| compound | space group | method | bulk modulus B0 [GPa] |
|---|---|---|---|
| BaAgAs | P63/mmc, No. 194 | LDA | 58 |